Simulation summary

[HSE06] GaNiFe2 (F-43m): average DOS within approximately ±0.2 eV of the Fermi level = 0.545 states/eV per atom, spin polarization P close to the Fermi level = -53.06 %, largest on-site spin moment = 3.143 μ_B
[r2SCAN+rVV10] Cd4BeSe2Te3 (Cm): ΔEf = -0.58 eV/atom
[LDA] zinc blende BeSe, under +2.25% shear between [001] and [110]: calculated minimum direct band gap = 3.884 eV [lab value: unstrained BeSe (zincblende, F-43m): smallest direct gap = 5.5 eV (direct gap at zone centre)]
[r2SCANh] half-Heusler HfPdSn (F-43m), at 1.5 GPa: calculated minimum direct band gap = 2.006 eV
[HSE06] TiW2Nb2Ta (Cmmm): ΔEf = 0.01 eV/atom
[r2SCAN] Mn4TiSc (F-43m), under biaxial strain of -3% in the (111) plane (remark: doubtful): volume = 13.4 A^3/atom
[SCAN+rVV10] Al2AuAgO4 (P-6m2), (1+1) SL: ΔEf = -2.24 eV/atom
[HSE06] Cu2CdSnS2Te2 (Fmm2): calculated minimum direct band gap = 0.552 eV
[LDA] In2CaO4 (Cmcm): volume = 12.4 A^3/atom
[DSH] PtSrBaO3 (C2/m): calculated energy gap = 3.29 eV
[HISS] Ba4GeP (P4/mmm): bulk elastic modulus = 28 GPa
[PBEsol] Rb2PdAsP (P21/m), -2.4% biaxial strain in the (001) plane (remark: doubtful): ⟨ε∞⟩ = 7.963, long-wavelength index of refraction (isotropic average) = 2.822
[N12] Ba2Ge3Sn (Pmm2): volume = 29.1 A^3/atom
[PBEsol] SrZn2Cl5F (Cm): ⟨ε∞⟩ = 2.646, long-wavelength index of refraction (isotropic average) = 1.627
[r2SCAN] Cr4NbHf (F-43m), under biaxial strain of -1.5% in the (110) plane: volume = 14.0 A^3/atom
[PBEsol+SOC] RhAcH6 (R-3m), under biaxial strain of -1% in the (0001) plane: energy difference ΔE with respect to the unstrained lattice = 1.007 meV per atom, average in-plane normal stress (+ tensile, − compressive) = -1.502 GPa